DFT results

1. Tl$_3$VO$_4$ (space group #44): DFT-r2SCAN bulk modulus 27 GPa
2. MgSe (space group #223): DFT-HSE06 calculated lowest direct bandgap 3.36 eV, calculated E$_g$^SOC 3.31 eV [observed: MgSe (zinc blende, F-43m): band gap = 4.05 eV (300 K); MgSe (zincblende, F-43m): band gap = 4.0 eV]
3. wurtzite-derived orthorhombic ZnSnN$_2$ (space group #33): DFT-HSE06 calculated bandgap energy 1.34 eV
4. KNaSn$_2$O$_3$ (space group #198): the study of doping limits (r²SCAN+rVV10, against HSE06's band edges) n-type Fermi-level pinning position below the conduction band edge 1.06 eV